CHC adsorbed on Ru(0001) with a precoverage of 3.9 CN nm⁻², 1.02 nm² of surface per periodic cell by rev-vdW-DF2 => net adsorbate charge (Bader partitioning of the electron density) -0.67 e, work function change upon adsorption, ΔΦ -0.20 eV, highest harmonic wavenumber of the adsorbate 3060 1/cm
adsorbed CF2C(O)O on Ir(111) by rev-vdW-DF2 => net adsorbate charge (Bader partitioning of the electron density) -0.77 e, work function change upon adsorption at one adsorbate per 1.03 nm² 0.27 eV, highest harmonic wavenumber of the adsorbate 1346 1/cm
adsorbed MoO(C2H4)Cl3 on Mo(110) by rev-vdW-DF2 (remark: some starts fell apart, so it may be short-lived) => net adsorbate charge (Bader partitioning of the electron density) -2.12 e, work function change upon adsorption at one adsorbate per 1.12 nm² -0.50 eV, highest harmonic wavenumber of the adsorbate 3125 1/cm
HF adsorbed on Cu(100), with half a layer of Cl in fourfold hollows (c(2×2)), adsorbed as the whole molecule, 0.99 per square nanometre by r2SCAN+rVV10 => Bader net charge on the adsorbed molecule or its fragments -0.03 e, adsorption-induced work function change 0.34 eV
SiH2Cl2 adsorbed on Ni-terminated δ-Ni2Si(100) (axes b < a < c) precovered with 2.9 PF3 per nm², 1.05 nm² of surface per periodic cell by rev-vdW-DF2 (remark: the layer rearranges into a higher form than its reference, and a lower one may exist; it may split as it lands) => net adsorbate charge (Bader partitioning of the electron density) -0.05 e, work function change upon adsorption, ΔΦ -0.04 eV, highest harmonic wavenumber of the adsorbate 1705 1/cm
adsorbed Br2 on hydroxylated alpha-Al2O3(0001), 15.3 bridging OH/nm², adsorbed as the whole molecule, 0.73 per square nanometre by r2SCAN+rVV10 => Bader net charge on the adsorbed molecule or its fragments -0.16 e, change in vacuum level on adsorption 0.81 eV
SiMe2(NMe2)2 adsorbed on α-cristobalite SiO2(101) with 2.4 OSiMe3 and 2.4 OH per nm², adsorbed as the whole molecule, 0.61 per square nanometre by r2SCAN+rVV10 (remark: one of several forms of this termination) => Bader net charge on the adsorbed molecule or its fragments 0.07 e, change in vacuum level on adsorption -0.19 eV
CH2F2 adsorbed on Si(100)-(2×1), with one Cl on each dimer atom, coverage 0.85 per nm², intact by r2SCAN+rVV10 => Bader net charge on the adsorbed molecule or its fragments -0.01 e, change in vacuum level on adsorption 0.25 eV
SiClN(C(CH3)(NCH3))(CH3) adsorbed on Sc/Si-terminated ScSi(010) (axes c < a < b) by rev-vdW-DF2 (remark: the program warned about an electronic state; some starts fell apart, so it may be short-lived) => net adsorbate charge (Bader partitioning of the electron density) -1.75 e, work function change upon adsorption at one adsorbate per 1.16 nm² 0.49 eV, highest harmonic wavenumber of the adsorbate 3000 1/cm
H atom adsorbed on the Co/Si-terminated (110) surface of CoSi2 by rev-vdW-DF2 => net adsorbate charge (Bader partitioning of the electron density) -0.48 e, work function change upon adsorption at one adsorbate per 1.21 nm² -0.03 eV, highest harmonic wavenumber of the adsorbate 1382 1/cm
adsorbed CHCHCHCHCHCH on Rh(111) by rev-vdW-DF2 => net adsorbate charge (Bader partitioning of the electron density) -0.39 e, work function change upon adsorption at one adsorbate per 1.01 nm² -0.97 eV, highest harmonic wavenumber of the adsorbate 3042 1/cm
Mo/N-terminated β-Mo2N(001) with adsorbed CH2CC by rev-vdW-DF2 (remark: the program warned about an electronic state) => net adsorbate charge (Bader partitioning of the electron density) -1.30 e, work function change upon adsorption at one adsorbate per 1.08 nm² 0.10 eV, highest harmonic wavenumber of the adsorbate 3080 1/cm
SiBr3 adsorbed on the Si-terminated (112) surface of tetragonal WSi2 by rev-vdW-DF2 => net adsorbate charge (Bader partitioning of the electron density) -0.29 e, work function change upon adsorption at one adsorbate per 1.24 nm² 0.35 eV, highest harmonic wavenumber of the adsorbate 432 1/cm
ring fragment cyclo[C(CH2CH3)CH2CH2CH2CH2] adsorbed on the Al-terminated RuAl(100) facet by rev-vdW-DF2 => net adsorbate charge (Bader partitioning of the electron density) -0.86 e, work function change upon adsorption at one adsorbate per 1.07 nm² 0.06 eV, highest harmonic wavenumber of the adsorbate 2999 1/cm
Ti(NH3)Br4(ads) on TiN(100) with N/Ti termination by rev-vdW-DF2 => net adsorbate charge (Bader partitioning of the electron density) -0.80 e, work function change upon adsorption at one adsorbate per 1.07 nm² 0.24 eV, highest harmonic wavenumber of the adsorbate 3466 1/cm
NH3 adsorbed on Si0.5Ge0.5(100), with OH on each dimer's Si and H on its Ge, on alternate sides of the row, coverage 0.82 per nm², intact by r2SCAN+rVV10 (remark: one random arrangement of the alloy) => Bader net charge on the adsorbed molecule or its fragments 0.07 e, change in vacuum level on adsorption -0.29 eV
HfCp(NMe2)3 adsorbed on bare NiSi(010), in the setting Pnma, whose b is the shortest axis, adsorbed as the whole molecule, 0.44 per square nanometre by r2SCAN+rVV10 (remark: the thin slab distorts; the surface is metastable, as it has a lower form) => Bader net charge on the adsorbed molecule or its fragments -0.07 e, adsorption-induced work function change -1.14 eV
β-Si3N4(0001) with 6.0 OH and 6.0 NH per nm² and atomic N adsorbed, θ = 0.67 nm⁻² by r2SCAN+rVV10 (remark: the surface is metastable, as it has a lower form; a bond of the surface opens) => Bader net charge on the adsorbed molecule or its fragments -0.96 e, change in vacuum level on adsorption -0.19 eV, size of the Hirshfeld-partitioned spin moment on the adsorbed species 0.53 μ_B
NH3 adsorbed on hydroxylated anatase TiO2(001), with 4.7 terminal OH per nm², coverage 0.78 per nm², intact by r2SCAN+rVV10 (remark: the real surface's reconstruction is left out; at best metastable, as a reacted form is lower in r2SCAN+rVV10) => Bader net charge on the adsorbed molecule or its fragments 0.13 e, change in vacuum level on adsorption -0.54 eV
Al(CH3CH(CH2)CH3)3 adsorbed on Al-terminated θ-CuAl2(001) precovered with 2.7 CH3CH(CH2)CH3 per nm², 1.83 nm² cell by rev-vdW-DF2 (remark: the layer rearranges into a higher form than its reference, and a lower one may exist; it may split as it lands; the search may have missed a lower arrangement of the layer) => net adsorbate charge (Bader partitioning of the electron density) -0.22 e, work function change upon adsorption, ΔΦ -0.10 eV, highest harmonic wavenumber of the adsorbate 3022 1/cm